Within DFT-HSE06, SnVO$_4$ (110) (space group I4$_1$md, No. 109) (13.9 Å film) (remark: doubtful: it includes the strain energy of another functional's geometry) is found to have a γ$_{surf}$ of 1.1 J m-2. Neutral gallium on the copper site in ordered CuGaSe$_{0.5}$Te$_{1.5}$ (space group C2, No. 5) (32-atom cell) was studied in vdW-DF, where its calculated energy gap between occupied and unoccupied states equals 0.000 eV. ZrMgN$_2$ (space group R$\bar{3}$m, No. 166) was studied in PET-OMat-S (machine-learned potential), where its cell volume per atom equals 12 A^3/atom. Within BEEF-vdW, a neutral mercury vacancy defect (site 1 of 2) in ordered Mg$_{0.125}$Hg$_{0.25}$Zn$_{0.625}$S (space group P3m1, No. 156) (48-atom cell, from the pure elements) (remark: doubtful: it includes the strain energy of another functional's geometry) is found to have a formation energy E$_f$ of 1.3 eV. Within DFT-PBEsol, Cu$_4$Y$_3$Si$_4$ (space group C2/m, No. 12) is found to have a density of states within about 0.4 eV of the Fermi energy of 0.249 states/eV per atom. A neutral fluorine vacancy defect (site 1 of 6) in Zr$_2$CuNaF$_{11}$ (space group P$\bar{1}$, No. 2) (30-atom cell) was studied in DFT-r2SCAN (remark: doubtful), where its total magnetic moment per cell equals 0.377 μB and its maximum local spin moment equals 0.594 μB. Within DFT-PBEsol, Zn$_2$Sc$_2$O$_5$ (space group P$\bar{3}$m1, No. 164) (remark: without LO-TO splitting) is found to have a top zone-centre optical mode of 575 cm^-1. Hf$_5$C$_4$N (001) (space group I4/m, No. 87) (9.2 Å film) was studied in DFT-HSE06, where its electron work function equals 3.5 eV. Within DFT-HSE06, gallium substituting for platinum in PtCoSr$_3$O$_6$ (space group R$\bar{3}$c, No. 167) (1 in 4) is found to have a calculated energy gap between occupied and unoccupied states of 0.574 eV, a total magnetic moment per cell of 13 μB and a maximum local spin moment of 2.844 μB. Ti4Co16Cu3Ni (space group P-43m) was studied in DFT-r2SCAN (remark: doubtful), where its cell volume per atom equals 12 A^3/atom. A sheet of RuInI6 (space group C2) (1 layer) was studied in N12-SX, where its ionization potential equals 6.3 eV. CuScBaTe$_3$ (010) (space group P2$_1$/m, No. 11) (8.5 Å film) was studied in SevenNet-l3i5+D3(BJ) (machine-learned potential), where its γ$_{surf}$ equals 0.6 J m-2. Within DFT-r2SCAN, PdSr$_3$Ba (100) (space group I4mm, No. 107) (6.0 Å film) is found to have a ⟨d$_{NN}$⟩ of 2.964 Å, a slab thickness between the outermost nuclei of 3.651 Å and a closest atom–atom distance of 2.879 Å. Within DFT-PBEsol, MoW3Pt8 (space group C2/m) is found to have a formation energy from the elements of -0.4 eV atom⁻¹. Within optB88-vdW, AlGa$_2$InIrCa (001) (space group Pmma, No. 51) (7.1 Å film) is found to have an electron work function of 3.4 eV. Within DFT-PBEsol, Cu$_2$PdHf$_2$ (100) (space group P4/mbm, No. 127) (10.2 Å film) is found to have an electron work function of 3.8 eV. A neutral antimony vacancy defect in Ni$_6$HfSb (space group P4/mmm, No. 123) (32-atom cell) was studied in DFT-PBEsol, where its density of states within about 0.4 eV of the Fermi energy equals 0.815 states/eV per atom. Within DFT-r2SCAN, Mn$_7$Nb$_6$ (space group R$\bar{3}$m, No. 166) is found to have a K$_0$ of 239 GPa. Within MACE-MPA-0 (machine-learned potential), selenium substituting for tellurium (6-fold site) in hexagonal Sb$_2$Te (space group P$\bar{3}$m1, No. 164) (1 in 12) (remark: doubtful: it includes the strain energy of another functional's geometry) is found to have a substitutional energy of -0.1 eV. Within DFT-HSE06, BaSrOsRhO6 (space group R3) is found to have a maximum local spin moment of 2.052 μB. The (110) surface of BaSrIn (space group F-43m) (8.6 Å film) was studied in HSE03, where its electron work function equals 2.7 eV. Sr$_2$Ba$_2$O$_3$ (space group Cmm2, No. 35) was studied in SCAN (remark: doubtful: it includes the strain energy of another functional's geometry), where its ΔH$_{mix}$ relative to Ba$_4$O$_3$ (P$\bar{4}$3m) and Sr$_4$O$_3$ (P$\bar{4}$3m) equals 10.83 meV atom⁻¹. Within DFT-PBEsol, the (110) surface of MnRuCoGa (space group F-43m) (6.1 Å film) is found to have a density of states within about 0.2 eV of the Fermi energy of 1.132 states/eV per atom, a spin polarisation of the electronic states near the Fermi level of 22.23 % and a maximum local spin moment of 2.972 μB. Within DFT-PBEsol, La$_4$PS$_3$ (space group I4/mmm, No. 139) is found to have an elastic stiffness constant C$_{33}$ of 211.5 GPa, an elastic stiffness constant C$_{44}$ of 27.42 GPa, a maximum zone-centre phonon frequency ω$_{max}$ of the modelled cell of 264.1 cm^-1, a polycrystalline Poisson's ratio ν (Hill average) of 0.274, a longitudinal sound speed in the polycrystalline material of 5.130 km/s and a transverse elastic wave velocity in the polycrystal of 2.863 km/s.